DFT results

Sc3YN (Pm-3m) / PBE / volume per atom 20.1 Å^3/atom
CaCl2-type CaBr2 (Pnnm), +2.4% biaxial strain in the (100) plane / B3LYP / theoretical bandgap 6.17 eV